Computed values

Compound & Space group & Case & Theory & Remark & Result & experiment \\
\hline
ordered Ge0.25Si0.75O2 & P-4, No. 81 & - & DFT-r2SCAN & - & net magnetization 0.00 μB per atom & - \\
CaLa3Sb4S12 & P1, No. 1 & - & DFT-r2SCAN & - & ρ_calc 4.42 g cm⁻³; energy above the convex hull of competing phases 74 meV atom⁻¹; atomization energy per atom 4.25 eV atom⁻¹; D(E_F) 0.29 per eV per atom & - \\
Sc5Zr5N4 & P-3m1, No. 164 & - & DFT-r2SCAN & - & net magnetization 0.00 μB per atom & - \\
Li2CaMg2ON2 & R-3m & - & r2SCAN+rVV10 & - & ρ_calc 2.71 g cm⁻³; energy above the convex hull of competing phases 64 meV atom⁻¹; atomization energy per atom 4.06 eV atom⁻¹ & - \\
HgAl2SiAs4 & I2_12_12_1, No. 24 & - & r2SCAN+rVV10 & - & calculated minimum direct energy gap 1.16 eV & - \\
(110)-oriented TaZnGa2 surface & Cmmm, No. 65 & - & DFT-r2SCAN & - & surface energy 1.31 J m⁻² & - \\
ordered Ta4Se0.5S0.5 & Cm, No. 8 & - & DFT-r2SCAN & - & cell volume per atom 18.2 Å³/atom & - \\
Ca3YSc8O16 & Pm, No. 6 & - & DFT-r2SCAN & - & cell volume per atom 11.7 Å³/atom & - \\
Hf2N2Te & P4_2/nmc, No. 137 & - & DFT-r2SCAN & - & bulk modulus 126 GPa & - \\
BaPa3N3Te & P4/nmm & - & DFT-r2SCAN & - & shear modulus μ 23 GPa; Young modulus 63 GPa & - \\
hexagonal Mn3Ga & - & - & DFT-r2SCAN & - & elongation ratio of the Wulff shape 1.11; flatness of the Wulff construction 1; Wulff area fraction of the main facet family 42 %; surface energy weighted by Wulff facet area fractions 1.40 J m⁻²; energy of formation for a particle 5 nanometres in size 0.010 eV atom⁻¹; sphericity of the equilibrium crystal shape 0.93 & - \\
YAl15N16 & P-42m, No. 111 & - & DFT-r2SCAN & - & calculated band gap 3.22 eV & - \\
(001)-oriented SrMo2Si2C surface & P4/mmm, No. 123 & - & DFT-r2SCAN & on (001), next to Si and Sr & activation barrier E_a for dissociative adsorption of H2(g) calculated with the r2SCAN functional 0.52 eV; r2SCAN activation energy for dissociation of adsorbed H2 0.65 eV; transition-state energy E_TS for dissociative adsorption of H2 (r²SCAN) 0.52 eV & - \\
Cu2ZnSiS4 & Pmn2_1, No. 31 & point defect Ni(Cu) & the study of a defect in HSE06 (with r2SCAN's lattice and size correction) & - & donor level below the CBM (HSE06) 2.32 eV; HSE06 acceptor ionisation energy of the defect, measured from the top of the valence band 2.48 eV; distance of the deepest charge transition level from the closer band edge, calculated with HSE06 0.40 eV & - \\
CaMgIrCu3 & R3m, No. 160 & - & DFT-r2SCAN & - & net magnetization 0.00 μB per atom & - \\
Mg2SnSe4 & I4/mmm, No. 139 & - & r2SCAN+rVV10 & - & E_form -0.90 eV atom⁻¹ & - \\
SiO2 & I-42d, No. 122 & - & DFT-r2SCAN & - & shear modulus μ 32 GPa; Young modulus 68 GPa & SiO2 (amorphous): Young's modulus = 70 GPa (bulk); SiO2 (amorphous, fused quartz): shear modulus = 31 GPa (293 K) \\
LiBTeO5 & P-1 & - & DD-RSH-CAM with spin-orbit coupling & - & calculated band gap 6.11 eV & - \\
Cu2SiSe3 & Cc, No. 9 & - & DFT-r2SCAN & - & E_form -0.36 eV atom⁻¹ & - \\
ZrNiSi2 & P4/nmm, No. 129 & - & DFT-r2SCAN & the magnetic order is undecided & net magnetization 0.00 μB per atom & - \\
SiAs2O5 & Cmc2_1, No. 36 & - & DFT-r2SCAN & - & cell volume per atom 16.0 Å³/atom & - \\
CaFeO4 & I4_1/amd, No. 141 & - & r2SCAN+U & - & net magnetization 0.00 μB per atom & - \\
NiAl3Si2O10 & Pca2_1, No. 29 & - & DFT-r2SCAN & - & cell volume per atom 10.5 Å³/atom & - \\
Pd12ZnSb3 & P4/mmm, No. 123 & - & DFT-r2SCAN & - & E_form -0.38 eV atom⁻¹ & - \\
(111)-oriented TaPt5Al surface & P4/mmm, No. 123 & - & DFT-r2SCAN & - & work function φ 4.97 eV & - \\
Ti4V2O13 & C2/m, No. 12 & - & r2SCAN+rVV10 & - & ρ_calc 3.64 g cm⁻³; energy above the convex hull of competing phases 40 meV atom⁻¹; atomization energy per atom 6.52 eV atom⁻¹ & - \\
LiZr2N3 & Immm, No. 71 & - & DFT-r2SCAN & - & cell volume per atom 11.7 Å³/atom & - \\
Pd5Cu2Si & Pbam, No. 55 & - & DFT-r2SCAN & - & net magnetization 0.00 μB per atom & - \\
(0001)-oriented WSi2N4 surface & P6_3/mmc, No. 194 & - & DFT-r2SCAN & - & surface energy 0.05 J m⁻² & - \\
(11-1)-oriented LiCaAlN2 surface & P2/m, No. 10 & - & DFT-r2SCAN & - & surface energy 0.96 J m⁻² & - \\
ordered Ta0.5Nb0.5Ru3 & Fm-3m, No. 225 & - & DFT-r2SCAN & - & E_form -0.17 eV atom⁻¹ & - \\
(111)-oriented Be20PoS19 surface & I-4, No. 82 & - & DFT-r2SCAN & - & surface energy 0.90 J m⁻² & - \\